r2SCAN+rVV10 gives the reaction Si-O + HCl → Si-Cl + H-O of one molecule with one Si-O bond in Si27C18O45H54 supercell representing low-k OSG (SiCOH) with 2 terminal methyls per 3 Si (before reaction, with the molecule sitting by one 1.62 Å bond taken as typical, where the attacked silicon bonds to 3 O and 1 C and the departing oxygen bridges 2 Si at 150°) (remark: the glass is a bond-switching model) a partial charge of the attacked silicon from Bader analysis of 3.15 e, a Bader charge of the leaving oxygen of -1.64 e, a net atomic charge of the molecule's Cl from Bader analysis of -0.41 e and a Bader charge on the transferred H atom of 0.38 e.